Simulation summary

H interstitial near the amorphous Al2O3/amorphous InGa3Zn2O8 interface, 4.0 Å into the amorphous InGa3Zn2O8 from interface 1, bonded to 1 O at charge +1, bonded to 1 Ga + 1 Zn at charge -1; DFT-HSE06 (remark: one site in one model; a metastable level; the glass itself may hold the carrier; includes a wider rearrangement of the stack; this method missed its lab check); (0/-1) charge transition level above the VBM of amorphous InGa3Zn2O8: 0.80 eV; depth of the (0/-1) defect level below the conduction band edge of amorphous InGa3Zn2O8: 2.06 eV; (0/-1) charge transition level above the VBM of amorphous Al2O3: 0.57 eV; depth of the (0/-1) defect level below the conduction band edge of amorphous Al2O3: 4.87 eV
O vacancy with extra NH, near the a-HfO2/a-InGa3Zn2O8 interface, 0.2 Å into the amorphous HfO2 from interface 1; HISS (remark: one site in one model; the glass itself may hold the carrier; the passivant doesn't stay bonded at the defect; includes a wider rearrangement of the stack; the same calculation in HSE06 missed its lab check); (+4/+3) charge transition level above the VBM of amorphous InGa3Zn2O8: 2.93 eV; (+3/0) charge transition level above the VBM of amorphous InGa3Zn2O8: 3.26 eV